1. Hf2Au3Cu (110) surface [P4mm], 4.9 Å thick layer: optB88-vdW (remark: doubtful) DOS within ~0.2 eV of E_F 0.374 states/eV per atom
2. Y2FeGa6, (111) surface slab, ~15 Å thick, indexed on the ordered crystal's axes, outermost Ga replaced by Zn: SOGGA DOS within ~0.2 eV of E_F 0.639 states/eV per atom, spin polarisation of the electronic states near the Fermi level -2.10 %, largest local spin magnetic moment μ_spin 1.955 μ_B
3. NiAu2In (100) surface [I4/mmm], 4.0 Å thick layer: BEEF-vdW DOS within ~0.2 eV of E_F 0.573 states/eV per atom
4. W2SeTe3 [Pm], sheet, 2 layers: r2SCAN+rVV10 DOS within ~0.2 eV of E_F 0.163 states/eV per atom
5. Sc6Rh5Ge (001) surface [Immm], 13.7 Å thick layer: LDA DOS within ~0.2 eV of E_F 0.567 states/eV per atom
6. SnGe3 [P2/m]: MS-B86bl DOS within ~0.2 eV of E_F 0.057 states/eV per atom
7. Rh5Pd (110) surface [P4/mmm], 3.8 Å thick layer: r2SCAN DOS within ~0.2 eV of E_F 2.187 states/eV per atom
8. Ba3Pd3Cu, (001) surface slab, ~15 Å thick, indexed on the ordered crystal's axes, outermost Pd replaced by Rh: optB88-vdW DOS within ~0.2 eV of E_F 0.590 states/eV per atom
9. SnAs [I4mm]: WC DOS within ~0.2 eV of E_F 0.266 states/eV per atom, mean Fermi speed 13.31 10⁵ m/s
10. cerium dicarbide (CeC2), (110) surface slab, with a thickness of about 10 Å: PBEsol DOS within ~0.2 eV of E_F 1.764 states/eV per atom
11. Pd4Ge [Cmmm]: LDA DOS within ~0.2 eV of E_F 0.462 states/eV per atom
12. Ti8C2N [C2/m], (001) surface, 4.5 Å film: r2SCAN DOS within ~0.2 eV of E_F 1.252 states/eV per atom
13. Zr4NbPd3 (110) surface [P4/mmm], 12.0 Å thick layer: LDA DOS within ~0.2 eV of E_F 1.166 states/eV per atom
14. Zr3Cu4Al2 [C2/m]: r2SCAN DOS within ~0.2 eV of E_F 0.733 states/eV per atom
15. Nb4AlB (101) surface [P4/mcc], 5.8 Å thick layer: r2SCAN+rVV10 DOS within ~0.2 eV of E_F 0.848 states/eV per atom
16. Hf2TaRu [P4/mmm], (110) surface, 4.5 Å film: HSE06 DOS within ~0.2 eV of E_F 0.673 states/eV per atom